Simulation summary

We ran r²SCAN on an H atom (neighbours Ga at 1.65 Å (which has 3 O), In at 1.97 Å (4 O); nearest O at 2.59 and 2.74 Å) at an O vacancy holding one H (charge +1; as H on metal; the missing O was bonded to 2 In and 1 Ga; nearest metals Ga at 1.7 Å, In at 2.0 Å, In at 2.4 Å, Ga at 3.3 Å and Zn at 3.8 Å) in amorphous InGaZnO4 of low density (4.75 g/cm³) (remark: such values missed their lab check, which had only other elements; a learned potential made the glass) and found that its nuclear quadrupole coupling constant C_Q of ²H is 0.082 MHz and its quadrupolar asymmetry is 0.03.

When wurtzite-type AlN with beryllium substituted on 25% and silicon on 25% of the cation sites (stress-free, one quasi-random Al24Be12Si12N48 cell) is calculated with r2SCAN+rVV10 (remark: this method missed its lab check), the thickness-mode electromechanical coupling coefficient kt² is 3.1 %.

When NH2NH adsorbed on Ru(0001) precovered with 11.8 O per nm² (1.02 nm² cell) is calculated with optB88-vdW//rev-vdW-DF2 (remark: the same calculation in rev-vdW-DF2 missed its lab check on clean surfaces), the formation energy referenced to gas-phase NH$_{3}$ and H$_{2}$ is 0.70 eV and the weakening of adsorption relative to the clean surface (positive if weaker) is 0.62 eV.

When the gas-phase electron-impact dissociative ionization SiO + e⁻ → O⁺ + Si + 2e⁻ is calculated with PBE0-D3(BJ)//ωB97X-D3(BJ) (remark: not checked against measurements), the thermodynamic energy threshold E$_{thr}$ at 0 K is 21.66 eV.